Simulation summary

monoclinic Ni4B3 (No. 15) / r²SCAN / stiffness matrix element C11: 478 GPa / stiffness matrix element C12: 185 GPa / stiffness matrix element C13: 188 GPa / stiffness matrix element C22: 385 GPa / stiffness matrix element C23: 118 GPa / stiffness matrix element C33: 335 GPa
orthorhombic Sc2NbGa3 (No. 65) / r²SCAN / stiffness matrix element C44: 91.7 GPa / stiffness matrix element C55: 90.2 GPa / stiffness matrix element C66: 34.0 GPa